DFT results

| crystal | case | theory | remark | result |
|---|---|---|---|---|
| low-density amorphous InGaZnO4 (5.53 g/cm³) with one O atom replaced by N | charge -1, as a nitride ion, with N bonded to Ga at 1.88 Å, Zn at 2.02 Å, In at 2.13 Å, In at 2.40 Å | r²SCAN | a learned potential made the glass | harmonic frequency of the defect's highest localized mode with the host clamped 675 cm^-1; net atomic charge of that N from Bader analysis -1.51 e |
| hydroxylated (101) surface of α-cristobalite SiO2, 4.9 OH nm⁻², all single silanols | reaction O-Mo(NtBu)2(NMe2)* + H → O-Mo(NtBu)2* + HNMe2 (ligand's removal by a hydrogen atom; following O-H* + Mo(NtBu)2(NMe2)2 → O-Mo(NtBu)2(NMe2)* + HNMe2; the grafted Mo is bonded to one O of the surface), surface supercell of 1.63 nm² | transition-state theory on RPBE//r²SCAN+rVV10 | not checked against measurements; the surface has already gained unpaired spins | lg(k/s⁻¹), adsorbed state → TS, at 100 °C 10.9; lg(k/s⁻¹), adsorbed state → TS, at 200 °C 11.3; lg(k/s⁻¹), adsorbed state → TS, at 300 °C 11.6; lg(k/s⁻¹), adsorbed state → TS, at 400 °C 11.9 |